Simulation summary

non-crystalline (In2O3)0.58(Ga2O3)0.42 was studied in r2SCAN with HSE06's shift (remark: a learned potential made the glass), where its real part of the refractive index at 633 nm equals 2.035.
Within r2SCAN with HSE06's shift, non-crystalline Ge14Sb20Se66 (remark: a learned potential made the glass) is found to have a real part of the refractive index at 1550 nm of 2.820.
Within r2SCAN+rVV10, amorphous Ta52Bi30Nb18 oxide (remark: a learned potential made the glass) is found to have a dens. of 7.238 g/cm^3, a modulus of elasticity of 69.5 GPa, a mean cationic coordination number ⟨CN⟩ of 5.62, an average nearest-neighbor bond length of 2.071 Å and an E_form of -2.61 eV atom⁻¹.
Within r2SCAN+rVV10, non-crystalline Hf0.78Lu0.22O0.756N0.756 (remark: a learned potential made the glass) is found to have a dens. of 10.02 g/cm^3, a modulus of elasticity of 154 GPa, a mean cationic coordination number ⟨CN⟩ of 5.76, an average nearest-neighbor bond length of 2.163 Å and an E_form of -2.70 eV atom⁻¹.
Within r2SCAN+D3, non-crystalline As29Sb11S60 (remark: a learned potential made the glass) is found to have an E_form of -0.107 eV atom⁻¹.
Within r2SCAN meta-GGA, a-Ti50Cu26Hf24 (remark: a learned potential made the glass) is found to have a dens. of 8.151 g/cm^3, a ⟨CN⟩ of 12.2, an average nearest-neighbor bond length of 2.880 Å and an E_form of 0.0560 eV atom⁻¹.
Within a learned potential, non-crystalline 42.7SiO2·35.4MgO·14.6Ta2O5·7.3Al2O3 is found to have a dens. of 4.105 g/cm^3, an atomic density (N) of 74.53 atoms/nm³ and a mean cationic coordination number of 4.673.
Within r2SCAN meta-GGA, non-crystalline 55.6ZrO2·33.3TiO2·11.1La2O3 (remark: a learned potential made the glass) is found to have an ε(0) of 25.9.
Within r2SCAN meta-GGA, non-crystalline 69.3HfO2·16.3Al2O3·14.4Lu2O3 (remark: a learned potential made the glass) is found to have an ε(0) of 16.2.
amorphous B51Si49 oxynitride with 30% N was studied in r2SCAN meta-GGA (remark: a learned potential made the glass), where its ε(0) equals 4.18.
non-crystalline Ga13Ge25Sb32Se30 was studied in r2SCAN+rVV10 (remark: a learned potential made the glass), where its dens. equals 5.398 g/cm^3, its modulus of elasticity equals 39.4 GPa, its ⟨CN⟩ equals 3.27, its average nearest-neighbor bond length equals 2.613 Å and its E_form equals -0.111 eV atom⁻¹.
non-crystalline (In2O3)0.667(WO3)0.333 was studied in r2SCAN with HSE06's shift (remark: a learned potential made the glass), where its calculated optical gap E_opt from Tauc extrapolation equals 3.09 eV and its real part of the refractive index at 633 nm equals 2.082.